1. orthorhombic InAlTi6C2 (Pmma), -1.5% isotropic strain within the (100) plane: PET-OMat-S (machine-learned potential) energy relative to the unstrained cell 6.382 meV/atom, mean in-plane stress, positive in tension -4.631 GPa
2. FeNiSi2 (P21), -1.5% biaxial strain in the (001) plane: DFT-PBE energy relative to the unstrained cell 6.214 meV/atom, mean in-plane stress, positive in tension -5.993 GPa
3. SnSi2Ge3 (P3m1), -0.5% uniaxial strain along [1-100]: MACE-MPA-0 (machine-learned potential) energy relative to the unstrained cell 0.165 meV/atom, uniaxial stress, positive in tension -0.435 GPa
4. trigonal Nb3Ta2Ti3C4 (P3m1), +3.6% isotropic strain within the (0001) plane: PET-OMAD-S (machine-learned potential) energy relative to the unstrained cell 39.53 meV/atom, mean in-plane stress, positive in tension 12.62 GPa
5. tetragonal PbCsBr2I (P4/mmm), -0.8% [110] uniaxial strain: DFT-PBEsol energy relative to the unstrained cell 0.178 meV/atom, uniaxial stress, positive in tension -0.139 GPa
6. tetragonal TlPd5As (P4/mmm), -2% [100] uniaxial strain: PET-OMat-S (machine-learned potential) energy relative to the unstrained cell 1.874 meV/atom, uniaxial stress, positive in tension -1.682 GPa
7. orthorhombic TaScSr2O6 (Amm2), shear strain of +3.6% between the [001] and [100] directions: SevenNet-l3i5 (machine-learned potential) energy relative to the unstrained cell 3.616 meV/atom, shear stress 2.344 GPa
8. rhombohedral Pb2SSe (R-3m), +1.2% isotropic strain within the (10-10) plane: DFT-PBE energy relative to the unstrained cell 2.128 meV/atom, mean in-plane stress, positive in tension 0.988 GPa
9. GeSi2 (C2/m), +3% biaxial strain in the (001) plane, other dimensions held: PW91 energy relative to the unstrained cell 21.65 meV/atom, mean in-plane stress, positive in tension 4.978 GPa
10. orthorhombic PZT 50/50 (Pb2ZrTiO6) (Pmm2), (010) plane strained biaxially by +2%, remaining dimensions unchanged: PET-OMAD-S+D3(BJ) (machine-learned potential) energy relative to the unstrained cell 8.584 meV/atom, mean in-plane stress, positive in tension 4.859 GPa
11. theta-tantalum nitride, +3.6% [0001] uniaxial strain: PET-OMat-S (machine-learned potential) energy relative to the unstrained cell 26.47 meV/atom, uniaxial stress, positive in tension 20.20 GPa
12. trigonal NbZrHfN3 (P-3m1), +2% [11-20] uniaxial strain: PET-OMAD-S (machine-learned potential) energy relative to the unstrained cell 3.646 meV/atom, uniaxial stress, positive in tension 5.131 GPa
13. Pb3SnRu2O9 (P4/mmm), +1% biaxial strain in the (110) plane: SevenNet-0 (machine-learned potential) energy relative to the unstrained cell 1.736 meV/atom, mean in-plane stress, positive in tension 2.089 GPa
14. orthorhombic TiTa5C6 (Cmmm), +0.75% [100] uniaxial strain: DFT-PBEsol energy relative to the unstrained cell 1.187 meV/atom, uniaxial stress, positive in tension 4.904 GPa
15. MoS2, sheet, -0.8% uniaxial strain in its plane, at right angles to a shortest lattice vector: GFN1-xTB (tight binding) energy relative to the unstrained cell 0.495 meV/atom, uniaxial stress, positive in tension -0.644 N/m
16. tetragonal Au2Mn (I4/mmm), -3% isotropic strain within the (001) plane: MACE-MPA-0 (machine-learned potential) energy relative to the unstrained cell 11.40 meV/atom, mean in-plane stress, positive in tension -3.240 GPa
17. platinum diselenide (PtSe2), freestanding sheet, under an in-plane biaxial strain of +1.5%: DFT-PBE (remark: doubtful: it includes the strain energy of another functional's geometry) energy relative to the unstrained cell -4.637 meV/atom
18. monoclinic Sn2In2Au (C2/c), [001] axis strained by +3.6%, remaining dimensions unchanged: DFT-PBE (remark: doubtful) energy relative to the unstrained cell 6.354 meV/atom
19. monoclinic MoWO6 (P21), shear strain of +3.38% between the [100] and [010] directions: WC energy relative to the unstrained cell 2.653 meV/atom, shear stress 1.882 GPa
20. tetragonal Ta2SrBaO6 (P4/mmm), +0.8% [100] uniaxial strain: DFT-PBE energy relative to the unstrained cell 0.688 meV/atom, uniaxial stress, positive in tension 2.072 GPa
21. TiN (P63/mmc), -2% uniaxial strain along [11-20]: MEAM (force field) energy relative to the unstrained cell 8.633 meV/atom, uniaxial stress, positive in tension -14.67 GPa
22. cubic Al4SbAs3 (P-43m), -0.75% isotropic strain within the (001) plane: DFT-PBEsol energy relative to the unstrained cell 0.897 meV/atom, mean in-plane stress, positive in tension -0.759 GPa
23. orthorhombic TiHfC2 (Pmmn), (010) plane strained biaxially by +2.25%, remaining dimensions unchanged: DFT-PBE (remark: doubtful) energy relative to the unstrained cell 19.34 meV/atom
24. orthorhombic Pt2GeSi (Pmn21), +1% isotropic strain within the (010) plane: PET-OMat-S (machine-learned potential) energy relative to the unstrained cell 1.654 meV/atom, mean in-plane stress, positive in tension 1.586 GPa